(100) HfF4 surface, reaction HfH2* + F* + H2(g) → HfH3* + HF(g) at a top Hf atom (originally bonded to 6 F), 1.52 nm² cell by r2SCAN+rVV10 (remark: not checked against measurements) → reaction energy of the ligand's uptake 2.26 eV
amorphous HfO2 with 6.7 F per nm², reaction Hf(NMe2)* + F* + HNMe2(g) → Hf(NMe2)2* + HF(g) at a top Hf atom (originally bonded to 5 F and 1 O), 1.19 nm² cell by rev-vdW-DF2//r2SCAN+rVV10 (remark: not checked against measurements; one patch of a glass that a learned potential made; the surface is metastable, as it has a lower form) → reaction energy of the ligand's uptake 0.73 eV